First-principles data

Task: estimate the r²SCAN+rVV10 result for CH4 adsorbed on hydroxylated bixbyite Y2O3(111), with 3.1 bridging OH per nm² (coverage 0.52 per nm², intact) (remark: not checked against measurements).
Answer: adsorption energy, negative when adsorption is favourable -0.31 eV